With r2SCAN+U, we obtain for RbCe(SO4)2·H2O [P21/c] an average Bader volume of Rb of 25.8 Å^3, an average Bader volume of Ce of 17.1 Å^3, an average Bader volume of H of 2.2 Å^3, an average Bader volume of S of 3.5 Å^3 and an average Bader volume of O of 16.0 Å^3. Calculations on C16H10Cl2N2O4 [P2_1/c, no. 14] with r2SCAN+rVV10 yield an average Bader charge of C of 0.37 e, an average Bader charge of H of 0.22 e, an average Bader charge of O of -1.21 e, an average Bader charge of N of -1.38 e and an average Bader charge of Cl of -0.28 e. Calculations on Zr7Te [Fm-3m] with r2SCAN yield an absorption cross section per unit volume of a small sphere in water from 400 to 700 nm of 13 μm²/μm³ and an absorption cross section per unit volume of a small sphere in water from 700 to 1350 nm of 5.2 μm²/μm³. Calculations on Ag2SnSe2 [R-3m, no. 166] with r2SCAN yield a R(450 nm) of 48 %, a R(550 nm) of 45 %, a R(633 nm) of 43 % and a R(650 nm) of 42 %.